compound & space group & system & method & remark & result \\
\hline
gas-phase silylation reaction ReCl5 + SiH4 → Re(SiH3)Cl4 + HCl & - & - & ωB97X-D3(BJ) & - & R_Re–Cl (reacting bond in reactant 1) 2.29 angstrom; MBO(Re–Cl) for the reacting bond in the first reactant 1.04; Hirshfeld charge of Re in the first reactant 0.46 e; separation between the H and Si atoms of the second reactant's reacting bond 1.48 angstrom; Mayer bond index for the H-Si bond that reacts in the second reactant 0.96 \\
the gas-phase protolysis WOF4 + H2O2 → WO(OOH)F3 + HF & - & - & ωB97X-D3(BJ) & - & ΔS‡ (298 K, 1 bar, singlet path, vs. separated reactants) -158.8 J/(mol K); vibrational zero-point component of Δ‡H on the singlet PES referenced to the separated reactants -4.2 kJ/mol \\
Si(100)-(2×1):Cl with Cl–Si–Si–Cl dimers & - & Si atom (in SiH2; bonded to 2 H, and to Cl and Si of the surface) of reacted SiH2 (turned into ClH2Si (with Cl from the slab, on Si)), coverage 0.85 per nm² & HSE06 ΔSCF on r²SCAN+rVV10 geometries & its lab check passed, but had no case like this; other products may be lower & Si 2p3/2 binding energy (referenced to the vacuum level of the adsorbate-free surface, calibrated to one measured line) 106.25 eV; Si 2p3/2 chemical shift referenced to the substrate's own Si 2p3/2 line 1.18 eV \\
HfCp(NMe2)3 adsorbed on bare θ-TaN(0001), ending in Ta & - & coverage 1.12 per nm², intact & rev-vdW-DF2 & the same calculation in r2SCAN+rVV10 missed its lab check; partly dissociated, with a bond stretched by over 18%; the surface is metastable, as it has a lower form & ΔE_ads (negative means binding) -3.86 eV \\
amorphous indium gallium zinc oxide with an atomic ratio of In:Ga:Zn = 1:3:2 & - & Ga atom (bonded to 4 O at 1.81 to 1.87 Å) (the higher in coupling of 2 such), defect-free, quenched sample 8 & LAK on r²SCAN geometries & such values missed their lab check; a learned potential made the glass & C_Q(⁷¹Ga) 14.8 MHz \\
reconstructed, initially unterminated m-HfO2(001) with 2 Cl substituting for each O (5.7 per nm²) & - & recoil ejection of HfCl from the surface, kick along the outward normal to the group HfCl as a whole, which has 2 Hf-O and 3 Hf-Cl bonds to the surface and whose Hf lies 2.26 Å below the highest atom, 1.06 nm² cell at 0 K & r2SCAN & - & mean hafnium-oxygen bond length to the surface before the kick 2.04 angstrom; mean hafnium-chlorine bond length to the surface before the kick 2.52 angstrom; Hf-Cl bond distance internal to the group, pre-kick 2.33 angstrom; net Bader (AIM) charge on the group in the pre-recoil state 1.86 e; initial Bader charge of the Hf recoil atom 2.47 e; average Bader charge on the bonded Cl neighbours prior to recoil -0.66 e \\
Co(0001) (clean surface) & - & surface Co atom (bonded to 9 Co, and to 2 C of the adsorbate; 0.2 Å above the adsorbate-free surface's top heavy atom; one of 2 alike) beside intact adsorbed benzotriazole, coverage 1.19 per nm² & PBEsol ΔSCF on r²SCAN+rVV10 geometries & its lab check passed, but had no case like this; about the mean of a spin-split line & Co 2p3/2 chemical shift referenced to the substrate's own Co 2p3/2 line -0.15 eV \\
an O vacancy with added F near the interface of amorphous Al2O3 on amorphous SiO2 & - & 5.2 Å into the amorphous Al2O3 from interface 1 & TASK & one site in one model; a metastable level in HSE06; the glass itself may hold the carrier; includes a wider rearrangement of the stack; the same calculation in HSE06 missed its lab check & defect level (+1/0) above E_V of a-Al2O3 5.37 eV \\
non-crystalline In-Zn oxide of metal composition In:Zn = 1:2 & - & In atom (bonded to 6 O; 3.71 Å from the defect) at an O vacancy with two H 4.1 and 4.2 Å away (charge 0; as two H on metals; the missing O was bonded to 4 In; the metals nearest to the vacant site are In at 2.3 Å, In at 2.6 Å, In at 2.6 Å, In at 2.8 Å and Zn at 3.0 Å) & LAK on r²SCAN geometries & such values missed their lab check, which had only other elements; a learned potential made the glass & C_Q(¹¹⁵In) 97 MHz \\
non-crystalline Ga-Zn oxide of metal composition Ga:Zn = 5:1 & - & O atom (neighbours Ga at 1.84 Å (which has 4 O), Ga at 1.84 Å (4 O), Zn at 2.06 Å (4 O); 2.35 Å from the defect) at an O vacancy (charge +2; the missing O was bonded to 3 Ga and 1 Zn; nearest metals Zn at 2.3 Å, Ga at 2.4 Å, Ga at 2.5 Å, Ga at 2.6 Å and Ga at 3.2 Å) & r2SCAN & such values missed their lab check; a learned potential made the glass; includes a lasting rearrangement of the glass & C_Q (e²qQ/h) of ¹⁷O 5.32 MHz; quadrupole asymmetry parameter η 0.21 \\
In solute at the Σ9(114)[1-10] STGB in fcc Cu & - & one solute atom per 1.08 nm² & RPBE & the same calculation in r2SCAN missed its lab check & segregation energy at the most stable site, relative to a substitutional site in bulk Cu (negative = favorable segregation) -0.52 eV \\
interstitially incorporated Ca in amorphous La2O3 & - & charge +2, mean over cells & r2SCAN & a learned potential made the glass & Bader charge of Ca at the start of migration 1.53 e; net spin moment at the start of migration 0.0 μ_B; shortest interatomic distance to Ca in the initial state of migration 2.23 angstrom; strain energy of the glass in the initial state of migration 1.09 eV \\
4H-silicon carbide & #186 & pair made of fluorine replacing carbon and vanadium replacing silicon, 4H polytype, charge -1, spin 3/2, on the hexagonal site of Si and the quasi-cubic site of C, about Cs symmetry, nucleus: F with 1 Si at 1.62 Å and 1 V at 1.97 Å, part of the defect, 1.97 Å from the atom with the most spin & HSE06 & - & net spin within the atom's Voronoi cell 0.071 electrons; N_p↑ − N_p↓ in the atom's PAW sphere 0.023 electrons \\
non-crystalline In-Zn oxide of metal composition In:Zn = 2:1 & - & O atom (bonded to 3 In and 1 Zn; 3.27 Å from the defect) at interstitial H (charge -1; as H on metal; nearest metals Zn at 1.6 Å, Zn at 2.2 Å, Zn at 2.7 Å, In at 2.8 Å and Zn at 3.0 Å) & HSE06 on r²SCAN geometries & such values missed their lab check; a learned potential made the glass; usually not the lowest form at this charge; includes a lasting rearrangement of the glass; the sign means little, as η is near 1 & C_Q (e²qQ/h) of ¹⁷O -2.06 MHz \\
sinoite (disilicon dinitride oxide) & - & carbon–phosphorus complex (C_N–P_Si), charge +1, spin 1/2, about C1 symmetry, nucleus: C with 1 P at 1.73 Å and 2 Si at 1.83 to 1.84 Å, part of the defect and with the most spin & r²SCAN on HSE06 geometries & - & net spin within the atom's Voronoi cell 0.768 electrons \\
titanium disilicide (TiSi2) & #70 & randomly distributed Al_Si substitutional defects, 11.9 per 100 lattice sites, or 18% of the Si sites & PBEsol & - & N(E_F) 0.50 states/(eV atom) \\
Ir(111) surface with a 1/4 ML (2×2) oxygen overlayer in fcc hollow sites & - & surface Ir atom (bonded to 9 Ir, and to C of the adsorbate; 1.2 Å below the adsorbate-free surface's top heavy atom; one of 2 alike) beside intact adsorbed C2H2, coverage 0.98 per nm² & r²SCAN+rVV10 & a bond of the surface opens & minimum bond distance r_min(Ir–Ir) 2.66 angstrom; upper end of the Ir–Ir bond-length range 2.77 angstrom; Ir–C bond length to the adsorbate 2.11 angstrom \\
W diffusion along the Σ7 (0001) twist grain boundary in hcp Ru & - & - & RPBE & the same calculation in r2SCAN missed its lab check & E_segr vs the solute in its ground-state site in bulk Ru (<0 = bound) -0.11 eV \\
W/o-Hf0.5Zr0.5O2/W stack in short circuit ((001)-oriented Pca2_1 film, (110)-oriented metal) & - & 8 cation planes thick, ordered alloy, bcc W strained to fit the film, abrupt single-domain model, polarization counted from cubic fluorite, with V in place of all the outermost cations and 1/2 O added for each outermost cation at its top interface, polarized toward the top interface & r²SCAN+rVV10 & not checked against measurements & mid-film out-of-plane polarization as a fraction of the bulk value 113 % \\
Bi at the Σ5 symmetric tilt grain boundary with [001] tilt axis and (210) GB plane in bcc Mo & - & one solute atom per 0.89 nm² & PBEsol & the same calculation in r2SCAN missed its lab check & segregation energy at the most stable site, relative to a substitutional site in bulk Mo (negative = favorable segregation) -1.42 eV \\
(0001)-oriented wurtzite-type ZnO between Co(0001) electrodes at zero bias & - & 8 cation planes thick, hcp Co strained to fit the film, abrupt single-domain model & LDA on r²SCAN+rVV10 geometries & the same calculation in HSE06 missed its lab check; an electrode reconstructed; carriers spilled into the film in r2SCAN+rVV10, so barriers and fields reflect a pinned band edge, not the interface & electron barrier height for polarization directed away from the interface -0.75 eV; Schottky barrier for electrons Φ_Bn (P toward the contact) -0.03 eV; hole barrier height for polarization directed away from the interface 1.50 eV; p-type Schottky barrier with polarisation pointing towards the interface 0.78 eV \\
silica (SiO2) & #152 & cleavage fracture on (11-20) planes, α-quartz structure, a corrugated cut whose sides interlock by 1.05 Å, with O outermost on both sides & r2SCAN & not checked against measurements & ideal cleavage strength (rigid separation) 55.0 GPa; crack opening at the maximum of the traction–separation curve 0.56 angstrom \\
surface reaction AlCl3* → AlCl2* + Cl* on aluminum-terminated Al3Ti(110) precovered with 8.6 CH3/nm² & - & 1.4 nm² cell & optB88-vdW//rev-vdW-DF2 & the same calculation in rev-vdW-DF2 missed its lab check on clean surfaces' barriers; the layer has a lower arrangement that the search missed; the barrier may be far too high, as the path may not begin at the reactant's lowest pose; the surface itself rearranges; counts from the reactant's rearranged layer; the top may be too high, as its layer is in a higher form than the reactant's; the layer is metastable; only an estimate, as no saddle converged & E_TS relative to the gas-phase reactant 1.52 eV \\
amorphous Ga-Zn oxide (Ga:Zn = 2:1) & - & O atom (bonded to 2 Ga and 2 Zn at 1.93 to 2.08 Å), defect-free, quenched sample 8 & LAK on r²SCAN geometries & such values missed their lab check; a learned potential made the glass & C_Q (e²qQ/h) of ¹⁷O 2.44 MHz \\